Calculated properties

When NaSnMoF₆ [P3̄1c] is calculated with HSE06, the largest sphere-integrated Mo moment magnitude is 1.76 μ_B. When Sr₇H₁₂At₂ [P6̄] is calculated with r2SCAN, the ΔHf is -0.80 eV atom⁻¹. We ran r2SCAN on Ba2CaGa3Sn4 [P-4m2] and found that its Im ε_inter at ħω = 0.5 eV is 51, its Im ε_inter at ħω = 0.75 eV is 36, its Im ε_inter at ħω = 1 eV is 23, its Im ε_inter at ħω = 1.25 eV is 21, its Im ε_inter at ħω = 1.5 eV is 24 and its Im ε_inter at ħω = 2 eV is 20. When Y₅CoIn₂ [Pbam] is calculated with r2SCAN, the plasma frequency is 1.42 eV, the root mean square (RMS) electron velocity on the Fermi surface is 2.01 ×10⁵ m/s, the product of resistivity and mean free path is 53.8 ×10⁻¹⁶ Ω m², the smallest principal plasma frequency is 1.24 eV, the maximum plasma frequency is 1.56 eV and the product of bulk resistivity and mean free path (ρ0λ) along the optimal axis is 46.8 ×10⁻¹⁶ Ω m². We ran r²SCAN+U on Sr2AlWO6 [I4/mmm] and found that its ratio of bulk modulus to shear modulus is 2.05, its compressional wave velocity is 6.73 km/s, its speed of sound (transverse waves) is 3.66 km/s, its average sound speed v_avg is 4.08 km/s, its ΘD is 535 K and its minimum lattice thermal conductivity is 1.5 W/m·K. When BaMnSe3 [P63/mmc] is calculated with r²SCAN+rVV10, the Ba 5d projected DOS at the Fermi level (states/eV per Ba atom) is 0.034, the Mn 3d projected DOS at the Fermi level (states/eV per Mn atom) is 0.091 and the Se 4p projected DOS at the Fermi level (states/eV per Se atom) is 0.085. When CaPdPt [Imma] is calculated with r2SCAN, the g(EF) is 0.62 per eV per atom. When Ba2TmAg5S6 [C2/m] is calculated with r2SCAN, the electron effective mass along the b axis is 0.33 m_e, the electron effective mass along an axis tilted 9 degrees from [101̄] is 0.55 m_e and the electron effective mass along an axis tilted 21 degrees from [101] is 1.3 m_e.